Computed values

Zr₆MnSi₂ (P31m), neutral V_{Si}, 27 atoms per supercell, pure elements as reference / LDA (remark: doubtful: it includes the strain energy of another functional's geometry) / energy of formation: 3.69 eV
Sr₂CaPt₆PdB₂ (C2/m) / HSE06 / near-Fermi-level density of states (DOS, window half-width ≈ 0.4 eV): 0.174 states/eV per atom
Ta₅WRu₄ (110) surface (P4/mmm), 6.8 Å thick film / r2SCAN / average nearest-neighbor distance: 2.657 Å / vertical distance between the film's topmost and bottommost nuclei: 4.552 Å / minimum interatomic distance: 2.563 Å
HfNbTi₂O₈ (Immm), neutral Hf_{Ti}, periodic cell with 36 atoms / r²SCAN+rVV10 / near-Fermi-level density of states (DOS, window half-width ≈ 0.4 eV): 0.281 states/eV per atom / spin polarization near the Fermi level: 64.02 % / net spin magnetisation per cell: 2.976 μB / maximum atom-resolved spin moment: 0.376 μB